First-principles data

Crystal  Space group  Functional  Formation energy from exact exchange plus RPA correlation (EXX+RPA) [eV per atom]
V5C2  C2/c  the RPA on formation and cohesion (on r2SCAN's orbitals)  -0.41
Th2Tl  I4/mcm  the RPA on formation and cohesion (on r2SCAN's orbitals)  -0.23